DFT results

monoclinic HfPtSe4 [C2/m], (100) plane strained biaxially by -2.4%; r²SCAN+D3(BJ); average volume per atom: 22.9 Å³/atom
trigonal InGa3Se3S [P3m1], uniaxially strained by +3% along [1-100]; PBE+D3(BJ); strain energy E_s: 5.118 meV per atom; longitudinal stress in uniaxial tension (+) or compression (−): 2.187 GPa
monoclinic Nb2Mo3 [C2/m]; MACE-MPA-0 (machine-learned potential); average volume per atom: 16.6 Å³/atom
tetragonal TiVO4 [I-4m2], (110) plane strained biaxially by -1.2%; PET-OMat-S (machine-learned potential); strain energy E_s: 2.106 meV per atom; average in-plane stress (tensile positive): -2.455 GPa